Computed values

tetragonal RhGa2 (space group No. 123) (lattice fixed to that of CoGa2) was studied in HSE06, where its density of states within about 0.2 eV of the Fermi level equals 0.289 states/eV per atom and its mean Fermi velocity equals 10.78 10⁵ m/s.

Within HSE06, monoclinic La6As3PSe2 (space group No. 12) is found to have an energy of formation of -2.00 eV/atom.

trigonal Ta2Sn3S6Se4 (space group No. 156) was studied in rev-vdW-DF2, where its volume equals 22.6 Å³/atom.

cubic CoPd7 (space group No. 225) (lattice fixed to that of CoFe7) was studied in HSE06, where its calculated band gap equals 0.00 eV.

Within r2SCAN, Sr5CaCd4 (space group P4/mmm) (+2% biaxial strain in the (001) plane) is found to have a density of states within about 0.2 eV of the Fermi level of 0.816 states/eV per atom, an energy relative to the unstrained cell of 3.383 meV/atom and a mean in-plane stress, positive in tension of 0.834 GPa.

TiSn2S6 (space group P-31m) was studied in r²SCAN+rVV10, where its hole mass (harmonic mean over directions) equals 0.679 m_e.

cubic KZnCl3 (space group No. 221) was studied in HSE06, where its Poisson's ratio (Hill average) equals 0.291, its longitudinal speed of sound in a polycrystal equals 4.691 km/s, its transverse speed of sound in a polycrystal equals 2.546 km/s and its elastic Debye temperature equals 293.1 K.

Within vdW-DF-cx, tetragonal TaPt3 (space group No. 139) (remark: doubtful: it includes the strain energy of another functional's geometry) is found to have an energy of formation of -0.69 eV/atom.

hexagonal dysprosia was studied in GAM, where its density of states within about 0.2 eV of the Fermi level equals 3.494 states/eV per atom, its spin polarisation near the Fermi level equals -100 % and its largest spin moment on one atom equals 4.686 μB.

LuSiO (space group R-3m) was studied in PBEsol (remark: doubtful), where its mean electronic relative permittivity equals 11.00 and its long-wavelength refractive index (mean over directions) equals 3.317.

MnO (space group Cm) (at 8 GPa) was studied in B1WC, where its largest spin moment on one atom equals 4.322 μB. Experimentally, MnO (rock-salt, Fm-3m) at ambient pressure has an ordered moment of 4.7 μB (for Mn).

Within PBE0, trigonal Ga3In4BN8 (space group No. 156) is found to have a calculated band gap of 1.89 eV.

Within HSE06, orthorhombic BaAg2SiS3Se (space group No. 35) is found to have a calculated band gap of 1.82 eV.

trigonal CdZn2O3 (space group No. 156) (lattice fixed to that of MgZn2O3) was studied in AM05 (remark: doubtful: the gap is so narrow that the bands may be crossed or inverted), where its calculated band gap equals 0.03 eV.

tetragonal Ba2AgLiTe2F2 (space group No. 115) (shear strain of +6.75% between the [001] and [100] directions) was studied in LDA, where its calculated smallest direct gap equals 1.781 eV.

Within PBEsol, tetragonal Ta4BC (space group No. 127) is found to have a volume of 13.0 Å³/atom.

D022 vanadium trialuminide (space group No. 139) was studied in PBEsol, where its elastic constant C13 equals 49.41 GPa, its elastic constant C33 equals 276.0 GPa, its elastic constant C44 equals 107.3 GPa, its Poisson's ratio (Hill average) equals 0.177, its longitudinal speed of sound in a polycrystal equals 8.388 km/s and its transverse speed of sound in a polycrystal equals 5.253 km/s.

orthorhombic Nb8Fe (space group No. 69) (under an applied pressure of 8 GPa) was studied in MACE-MPA-0 (machine-learned potential), where its volume equals 16.8 Å³/atom.

Within rev-vdW-DF2, tetragonal FeCoNi4Zn2C2 (space group No. 139) is found to have a density of states within about 0.2 eV of the Fermi level of 0.539 states/eV per atom.

AlB2-type molybdenum diboride (under biaxial strain of -3% in the (11-20) plane) was studied in WC, where its density of states within about 0.2 eV of the Fermi level equals 0.461 states/eV per atom, its mean Fermi velocity equals 6.795 10⁵ m/s, its energy relative to the unstrained cell equals 33.02 meV/atom and its mean in-plane stress, positive in tension equals -20.69 GPa.

tetragonal Hf4NbFe5 (space group No. 123) (ferromagnetic configuration) was studied in PBEsol, where its density of states within about 0.4 eV of the Fermi level equals 0.672 states/eV per atom, its spin polarisation near the Fermi level equals 27.46 % and its largest spin moment on one atom equals 0.661 μB.

CoGe4 (space group P3121) (on the lattice of RuGe4) was studied in SevenNet-0 (machine-learned potential), where its bulk modulus equals 51 GPa.

Sn4PbSi3 (space group Amm2) (on the lattice of Sn4GeSi3) was studied in r2SCAN, where its mean distance to the nearest neighbour equals 2.529 Å and its mean distance from the Pb site to its 4 nearest neighbours equals 2.734 Å.

Within LDA, tetragonal LiIn3P2Te2 (space group No. 115) is found to have a bulk modulus of 45 GPa.

Within r2SCAN, TaMo2 (space group P63/mmc) is found to have a mean distance to the nearest neighbour of 2.716 Å, a lattice constant a of 5.260 Å, a lattice constant c of 8.502 Å and a mean distance from the Mo site to its 6 nearest neighbours of 2.632 Å.

Within r²SCAN+D3(BJ), triclinic C18H10Cl2O2S2 (space group No. 2) (under an applied pressure of 1.5 GPa) (remark: doubtful) is found to have a mean electron mass of 4.86 m_e.

Within r²SCAN+SOC, trigonal Ni2Au (space group No. 164) is found to have a density of states within about 0.2 eV of the Fermi level of 0.975 states/eV per atom, a largest spin moment on one atom of 0.733 μB and a largest orbital moment on one atom, in size of 0.052 μB.

hexagonal ordered Si0.5Ge0.5 (space group No. 187) (under biaxial strain of -1.5% in the (10-10) plane) was studied in TASK, where its mean electron mass equals 0.31 m_e.

Within HSE03, B2 TiCo (remark: doubtful) is found to have a net moment of 0.47 μB/atom.

Within rVV10, rhombohedral CAl4Cl6O (space group No. 160) (under an applied pressure of 1 GPa) is found to have a volume of 24.5 Å³/atom.

Within r2SCAN, monoclinic CrMoIr2 (space group No. 10) is found to have a density of states within about 0.2 eV of the Fermi level of 0.768 states/eV per atom.

triclinic AgAlClBr3 (space group No. 1) was studied in PBEsol, where its calculated band gap equals 3.14 eV.